First-principles data

When Pd$_{5}$Cd$_{2}$In (#139) is calculated with r²SCAN+rVV10, the volume is 16.2 Å³ per atom. We ran LDA on Rb$_{3}$Ga$_{2}$As$_{2}$ (#71) and found that its volume is 30.0 Å³ per atom. We ran r²SCAN+D4 on Bi$_{2}$Se (#164) and found that its volume is 32.1 Å³ per atom. We ran r2SCAN on Na6InSn2 (R-3m) and found that its volume is 29.6 Å³ per atom. When MgZn7Se8 (F-43m) is calculated with HSE06, the volume is 23.6 Å³ per atom. When Y$_{2}$CuSe (#63) is calculated with r²SCAN+rVV10, the volume is 22.8 Å³ per atom. We ran r2SCAN on CaRuGe (#129) and found that its volume is 20.6 Å³ per atom. When LaCuOTe (P4/nmm) is calculated with r²SCAN+rVV10, the volume is 20.1 Å³ per atom.